DFT results

Task: estimate the mBEEF result for the (110) surface plane of BaBiHgNa in F-43m (14.1 Å film).
Answer: ionization potential (IP) 3.56 eV

Q: What does HSE12 give for a neutral O vacancy in RbAgO2 in Pmmm (32-atom cell)?
A: The calculated maximum bandgap in the neighbourhood of the Fermi energy is 1.500 eV and the calculated E_LUMO − E_HOMO is 1.500 eV.

Q: What does AM05 give for the (11-20) surface of PdNi3GeSi in P3m1 (7.9 Å film)?
A: The work function φ is 4.71 eV.

Q: What does DFT (r2SCAN) give for Mn substituting for Mo in MoPt3 in P4/mmm (1 in 9)?
A: The DOS within ~0.4 eV of E_F is 0.755 states/eV per atom, the spin polarization ratio near the Fermi energy is 2.52 %, the net magnetic moment of the simulation cell (spin only) is 3.926 μ_B and the maximum spin magnetic moment on a single atom is 3.976 μ_B.

Task: estimate the rev-vdW-DF2 result for ordered Sn0.5Si1.5S3 in R3 (remark: doubtful: the cell and its end members may not have kept one structure).
Answer: ΔH_mix relative to Si2S3 (R-3) and Sn2S3 (R-3) -67.67 meV/atom

Task: estimate the DFT (r2SCAN) result for As4PSbSc8Se2 in C2/m.
Answer: heat of formation -1.64 eV/atom

Q: What does hybrid DFT (HSE06) give for Ca3Cl6Hg3O6PbSn2 in Cm?
A: The heat of formation is -1.56 eV/atom.

Task: estimate the GAM result for a molybdenum dopant on an aluminum site (next to 3 C) in Al6C3N2 in R-3m (1 in 18) (remark: doubtful: the moment doesn't fit the electron count, so bands are partly filled on this k-mesh).
Answer: net magnetic moment of the simulation cell (spin only) 1.96 μ_B and maximum spin magnetic moment on a single atom 1.232 μ_B

Task: estimate the DFT (PBEsol) result for double perovskite Ba2DyO6Sb.
Answer: a-axis lattice constant 8.411 Å
In experiments on it, a = 8.431 Å (cubic).

Task: estimate the rVV10 result for a vanadium dopant on a hafnium site (site 2 of 3) in ordered Hf0.75Zr0.25S1.75Se0.25 in Pm (1 in 6).
Answer: calculated maximum bandgap in the neighbourhood of the Fermi energy 0.240 eV and calculated E_LUMO − E_HOMO 0.000 eV

Q: What does HSEsol give for a neutral vacancy on the copper sublattice (site 1 of 5) in Cu15Ni in P-6m2 (48-atom cell)?
A: The DOS within ~0.4 eV of E_F is 0.251 states/eV per atom.

Task: estimate the mBEEF result for a neutral Li interstitial in RbAg3CdC6N6 in P312 (34-atom cell, from the pure elements) (remark: doubtful: it includes the strain energy of another functional's geometry).
Answer: ΔE_f -0.25 eV

Q: What does DFT (PBEsol) give for an antimony dopant on a mercury site (site 3 of 3) in ordered Mg0.125Cd0.5Hg0.375S in P3m1 (1 in 9)?
A: The substitution energy E_sub is 1.35 eV.

Task: estimate the DFT (LDA) result for Ti4CoAl3 in Cm (remark: doubtful: it includes the strain energy of another functional's geometry).
Answer: heat of formation -0.27 eV/atom

Q: What does GW (G0W0@r2SCAN) give for a tellurium dopant on a sulfur site (next to 1 Cd and 3 Mg) in Cd4Mg3S4Se3 in P1 (1 in 8)?
A: The calculated maximum bandgap in the neighbourhood of the Fermi energy is 2.519 eV and the calculated E_LUMO − E_HOMO is 2.519 eV.

Q: What does DFT (PBEsol) give for FeGeMn in Pnma?
A: The mean atomic volume is 12.7 Å³ per atom.

Q: What does optB88-vdW give for Pd2Sn3Y3 in P-62m?
A: The DOS within ~0.2 eV of E_F is 0.533 states/eV per atom.

Q: What does DFT (r2SCAN) give for Bi3O7Si in C222_1?
A: The heat of formation is -1.57 eV/atom.

Task: estimate the hybrid DFT (HSE06) result for the (110) surface of La5Ag3 in P4/mmm (10.6 Å film).
Answer: work function φ 2.87 eV

Q: What does DFT (PBEsol) give for the (100) surface plane of AsGa2InN2 in Imm2 (6.9 Å film)?
A: The DOS within ~0.2 eV of E_F is 0.056 states/eV per atom.

Q: What does hybrid DFT (HSE06) give for Na2O7S2 in P-1?
A: The calculated maximum bandgap in the neighbourhood of the Fermi energy is 7.334 eV and the calculated E_LUMO − E_HOMO is 7.334 eV.

Task: estimate the BEEF-vdW result for a neutral vacancy on the nickel sublattice (site 2 of 2) in FeNi6Pd in P-6m2 (24-atom cell, from the pure elements) (remark: doubtful: it includes the strain energy of another functional's geometry).
Answer: ΔE_f 1.01 eV

Q: What does BLYP give for CSSc4Se2 in I-4m2 (remark: doubtful: it includes the strain energy of another functional's geometry)?
A: The ΔH_mix relative to Sc4CS3 (I4/mmm) and Sc4CSe3 (I4/mmm) is 8.905 meV/atom.

Q: What does hybrid DFT (HSE06) give for PbSe in P6_3/mmc (remark: doubtful: it includes the strain energy of another functional's geometry)?
A: The heat of formation is -0.55 eV/atom.
Experiment gives PbSe (clausthalite, Fm-3m) a formation enthalpy of -103.2 kJ/mol (298 K).

Task: estimate the EAM (force field) result for Au8Ag in I4/mmm.
Answer: lowest zone-centre optic mode frequency (negative when imaginary) 63.54 cm^-1

Q: What does HSE12s give for the (110) surface plane of Ag2F6GaPd in P-1 (9.7 Å film) (remark: doubtful: the cells may differ in a second way, such as a distortion that only some of them made, so their differences needn't come from the stated change)?
A: The DOS within ~0.2 eV of E_F is 0.181 states/eV per atom.

Q: What does DFT (r2SCAN) give for the (100) surface plane of NiPt2Zn in I4/mmm (7.8 Å film)?
A: The mean nearest-neighbour distance is 2.606 Å, the z_max − z_min of the slab's atomic positions is 5.995 Å and the minimum atomic pair distance r_min is 2.584 Å.

Q: What does MACE-MPA-0 (machine-learned potential) give for the (010) surface plane of ordered MoSi0.5Ge1.5 in Cm (8.2 Å film)?
A: The surface energy γ is 1.96 J/m².

Q: What does DFT (PBEsol) give for Cu substituting for Pt (12-fold site) in Pt5InGe in P4/mmm (1 in 20)?
A: The substitution energy E_sub is -0.06 eV.

Task: estimate the rVV10 result for a beryllium dopant on a tellurium site in InSiTe3 in P-31m (1 in 18).
Answer: calculated E_LUMO − E_HOMO 0.000 eV

Task: estimate the PBEsol+SOC result for a rhenium dopant on an indium site in zinc-blende InN (1 in 16) (remark: doubtful: the moment doesn't fit the electron count, so bands are partly filled on this k-mesh).
Answer: net magnetic moment of the simulation cell (spin only) 1.004 μ_B, maximum spin magnetic moment on a single atom 0.738 μ_B and maximum absolute m_orb over all atomic sites 0.079 μ_B

Q: What does DFT (r2SCAN) give for a neutral vacancy on the gallium sublattice (site 3 of 6) in As6Ga6InSb in Cm (42-atom cell)?
A: The average outward displacement of the defect's nearest neighbors is -0.163 Å and the maximum atomic displacement in the host lattice is 0.228 Å.